DFT results

We ran rev-vdW-DF2 on Si2 adsorbed on the Si-terminated C54 TiSi2(111) surface and found that its shortest Si_ads–Si_surf distance is 2.37 Å, its shortest adsorbate-to-substrate Si–Ti bond distance is 2.64 Å and its Si-Si bond length of the adsorbed species is 2.32 Å.

We ran rev-vdW-DF2 on SiCH3* on tetragonal MoSi2(110) (Mo/Si termination) and found that its shortest Si_ads–Si_surf distance is 2.26 Å, its shortest adsorbate-to-substrate Si–Mo bond distance is 2.85 Å, its carbon–hydrogen bond length in the adsorbate is 1.10 Å and its carbon–silicon bond length in the adsorbate is 1.89 Å.

We ran rev-vdW-DF2 on SiHF adsorbed on Ni/Si-terminated NiSi(111) and found that its shortest Si_ads–Si_surf distance is 2.38 Å, its fluorine–silicon bond length in the adsorbate is 1.62 Å and its silicon–hydrogen bond length in the adsorbate is 1.50 Å.

When adsorbed SiHCl on Si-terminated NiSi2(111) is calculated with rev-vdW-DF2, the shortest Si_ads–Si_surf distance is 2.42 Å, the shortest adsorbate-to-substrate Si–Ni bond distance is 2.82 Å, the silicon–hydrogen bond length in the adsorbate is 1.50 Å and the silicon–chlorine bond length in the adsorbate is 2.11 Å.

We ran rev-vdW-DF2 on adsorbed SiHBr on Si-terminated NbSi2(10-12) and found that its shortest Si_ads–Si_surf distance is 2.46 Å, its shortest adsorbate-to-substrate Si–Nb bond distance is 2.55 Å, its shortest adsorbate-to-substrate H–Nb bond distance is 1.91 Å, its silicon–hydrogen bond length in the adsorbate is 1.74 Å and its silicon–bromine bond length in the adsorbate is 2.25 Å.

We ran rev-vdW-DF2 on SiBrI on tetragonal WSi2(112) with Si termination and found that its shortest Si_ads–Si_surf distance is 2.27 Å, its shortest adsorbate-to-substrate Si–W bond distance is 2.55 Å, its bromine–silicon bond length in the adsorbate is 2.27 Å and its silicon–iodine bond length in the adsorbate is 2.51 Å.